{"formula": "IrRh₄Ca₂B₄", "sg": "Fmmm", "xc": "r2SCAN meta-GGA", "ratio of absorption cross-section to particle volume for a small sphere suspended in water at wavelengths of 400 to 700 nm [μm²/μm³]": 17, "ratio of absorption cross-section to particle volume for a small sphere suspended in water at wavelengths of 700 to 1350 nm [μm²/μm³]": 4.6}
{"formula": "GaBiY₂S₆", "sg": "P2₁/m", "xc": "r2SCAN+rVV10", "shear modulus μ [GPa]": 19.7, "E-modulus [GPa]": 50.1, "Poisson ratio (ν)": 0.27, "volumetric mass density [g/cm3]": 4.27, "B [GPa]": 35.4, "universal anisotropy": 1.5}
{"formula": "La4RuRh2", "sg": "C2/m", "xc": "r2SCAN meta-GGA", "DOS(E_F) [per eV per atom]": 0.50}
{"formula": "ThGe", "sg": "Fm-3m", "xc": "r2SCAN meta-GGA", "wavelength of the reflectance dip [nm]": 570, "reflectivity at the dip [%]": 40}